{"compound": "Rb2ZnHgF6", "space_group": "Fm-3m", "method": "PET-MAD-S 1.6 (machine-learned potential)", "remark": "without LO-TO splitting", "highest optical phonon frequency at Γ [cm-1]": 496}